Ni$_{7}$Ge$_{2}$Si$_{2}$ (P3m1, trigonal) by SevenNet-l3i5 (machine-learned potential) → elastic stiffness constant C$_{44}$ 22.60 GPa
rock-salt SnSe (Fm-3m) by DFT (PBEsol) → longitudinal wave velocity of the polycrystalline aggregate 3.988 km s⁻¹, polycrystalline transverse sound velocity 2.279 km s⁻¹, elastic Debye temperature θ$_{D}$ 253.7 K [experimental value: SnSe (Pnma): transverse speed of sound 1250 m/s (ultrasonic pulse echo), Debye temperature 141 K (from elastic constants, ultrasonic pulse echo); SnSe (α, Pnma): longitudinal speed of sound 2717 m/s]
NbVCSi (R3m, rhombohedral) by DFT (PBE) → V/N 13 Å3/atom
CdSn$_{2}$CuO$_{4}$ (Pm, monoclinic) by DFT (PBE) → V/N 19 Å3/atom